Computed values

Al3Ag2 in R-3m, rhombohedral, (0001) face, 10.8 Å film / PET-OMat-S (machine-learned potential) / surface energy γ 0.93 J/m^2
CoHfSi in Pnma, orthorhombic, (001) face, 7.0 Å film / r2SCAN meta-GGA / workfunction 3.71 eV
CuBaSi in P4/nmm, tetragonal, (100) face, 8.3 Å film / HSE06 hybrid DFT / theoretical band gap 0.00 eV
MoTi2Sb in P4/mmm, tetragonal / r2SCAN meta-GGA / a 3.443 Å / unit-cell edge length c 5.826 Å
AgRbCl3 in C2/c, monoclinic / r2SCAN meta-GGA / average distance from Rb to its 8 nearest neighbors 3.380 Å
SrLa5In4 in P4/mmm, (110) surface, 11.0 Å film / HSE06 hybrid DFT / workfunction 3.01 eV
palladium phosphide sulfide in P2_13, cubic / GGA-PBEsol / a 5.788 Å / ρ 5.806 g/cm3 / mean nearest-neighbor separation 2.212 Å / shortest interatomic contact 2.123 Å; vs measured: PdPS (Pbcn): density 5.23 g/cm³ (single crystal, from lattice constants, X-ray diffraction)
ordered CaAuP0.5Sb0.5 in P3m1, trigonal, (11-20) face, 4.4 Å film / HSE12s (remark: doubtful: this k-mesh is coarse for a metal) / electron affinity 2.86 eV
Ga2Pt11CuMg2 in Cm, monoclinic, close pair / HSE06 hybrid DFT (remark: doubtful: it includes the strain energy of another functional's geometry) / pair interaction energy E_int (negative values indicate attraction) -0.223 eV
Al2Fe8Si in C2/m, monoclinic, (001) face, 10.6 Å film / HSE06 hybrid DFT / net magnetization 1.93 Bohr magnetons per atom
ordered SrSnSe0.5S1.5 in Cm, monoclinic / AM05 / electron band mass 0.17 m_0
YLaAsSb in R3m, rhombohedral, (11-20) face, 4.3 Å film / r²SCAN+SOC / ionization potential (IP) 4.28 eV
Ca2ZnNBi in P2_1/m, monoclinic / HSEsol / V/N 22.1 A^3/atom
Ru2V3TiSi4 in Amm2, orthorhombic / PET-OMat-S (machine-learned potential) / V/N 13.9 A^3/atom
PtTiS3Se in Cm, monoclinic, neutral Ti on the Pt site, 36-atom cell, from the pure elements / rVV10 / formation energy -2.74 eV
MgCdO2 in Pmmn, (010) surface, 4.5 Å film / GGA-PBEsol / ionization potential (IP) 5.09 eV